Computed values

According to r2SCAN+rVV10, BiInSc2Te6 (No. 6) (remark: doubtful: it includes the strain energy of another functional's geometry) has a mixing enthalpy with respect to R3m BiScTe3 and R3m InScTe3 of 1.384 meV atom⁻¹.